When gaseous GaBr3(py)⁺ (doublet, cation of: tribromo(pyridine)gallium) is calculated with ωB97X-D3(BJ), the maximum Br–Ga–N valence angle is 113 deg.